Computed values

We ran WC on Ba8LaYO10 (space group No. 75) (remark: doubtful: it includes the strain energy of another functional's geometry) and found that its enthalpy of mixing ΔH_mix from the I4 end members Ba4LaO5 and Ba4YO5 is -0.634 meV per atom.